Calculated properties

HSE06 hybrid DFT predicts that AlAsGaSb in P3m1 (at 2 GPa) has a calculated E$_g$ of 0.99 eV. HISS gives CP$_4$Sn$_2$ in Aea2 a calculated min. direct gap of 1.311 eV. r²SCAN+D3(BJ) predicts that GaK$_2$O$_4$Sc in P2/m has a wavenumber of the lowest-lying optical phonon at the Brillouin zone centre (negative if imaginary) of 123.7 cm^-1, a mean electronic dielectric constant ε$_∞$ of 3.590 and a static refractive index n(0) averaged over directions of 1.895. HISS predicts that O$_4$PbSi in Cmmm (on the lattice of SnSiO4) has a calculated E$_g$ of 3.84 eV. HSE06 hybrid DFT gives CF$_2$N$_2$Sr$_2$ in P$\bar{3}$m1 (-0.5% uniaxial strain along [1-100]) a lattice parameter a of 4.030 Å, a cell length c of 8.372 Å, a density ρ of 3.560 g cm⁻³, a mean distance to the closest neighbouring atom of 1.951 Å, a smallest first-neighbour distance of strontium of 2.494 Å and a longest Sr bond length in the first coordination shell of 2.647 Å. DFT (PBEsol) predicts that CuNi$_2$Zr in P4/mmm has a formation enthalpy of -0.25 eV per atom. MACE-MPA-0 (machine-learned potential) predicts that CGaSc$_2$Ti in P4/mmm has a wavenumber of the lowest-lying optical phonon at the Brillouin zone centre (negative if imaginary) of 115.3 cm^-1. HSE06 hybrid DFT gives CdSiSr$_2$ in Amm2 (remark: without LO-TO splitting) an ω$_{max}$(Γ) of 223 cm^-1. DFT (PBEsol) predicts that Mo$_3$Nb$_2$Ti in Cmmm (remark: without LO-TO splitting) has an ω$_{max}$(Γ) of 270 cm^-1. vdW-DF predicts that C$_3$Si$_2$Zr in Imm2 (+1.5% uniaxial strain along [010]) has an energy relative to the unstrained structure of 1.837 meV atom⁻¹ and a uniaxial tensile stress (negative in compression) of 3.040 GPa. MS0 predicts that RuPdP in F-43m has a density of electronic states g(E) within roughly 0.2 eV on either side of the Fermi level of 0.354 states/eV per atom and a mean Fermi speed of 7.985 10⁵ m/s. PET-MAD-S 1.6 (machine-learned potential) predicts that PbTaO3 in Pm-3m has a wavenumber of the lowest-lying optical phonon at the Brillouin zone centre (negative if imaginary) of 56.34 cm^-1. r2SCAN meta-GGA gives Mg3Se2Te in Imm2 (remark: without LO-TO splitting) an ω$_{max}$(Γ) of 294 cm^-1. DFT-LDA predicts that B$_3$PSb$_2$ in P3m1 has an average volume per atom of 15.4 Å^3/atom. r2SCAN meta-GGA gives Cd$_4$HgTe$_6$Zn in P3m1 a formation enthalpy of -0.49 eV per atom. HSE06+D3(BJ) predicts that OSSb$_2$Te in C2/m has a hole effective mass m$_h$* harmonically averaged over directions of 0.273 mₑ, a G$_{VRH}$ of 23.90 GPa, a Young's modulus E in the Hill approximation of 58.20 GPa, a highest Γ-point phonon frequency of the simulation cell of 592.6 cm^-1 and a ν (Hill average) of 0.218.